HfZrO4 (space group Pc), Ta on Hf's site next to Y on Zr's site, polar orthorhombic phase, Hf and Zr in alternate (001) planes, charge +1, spin 1/2, about C1 symmetry, nucleus: Ta with 7 O at 1.92 to 2.26 Å, part of the defect, 4.84 Å from the atom with the most spin / HSE06 hybrid DFT (remark: transition-metal guests' couplings missed their lab check; a lower, rearranged state exists; the PAW potential made test molecules' isotropic parts too large; the isotropic part lacks core polarization; in a test radical the isotropic part was over 25% off the all-electron value) / smallest-magnitude principal value of the ¹⁸¹Ta hyperfine coupling tensor: 0.06 MHz / A(¹⁸¹Ta) principal component (intermediate in magnitude): 0.17 MHz / principal ¹⁸¹Ta hyperfine coupling constant (largest in magnitude): 0.57 MHz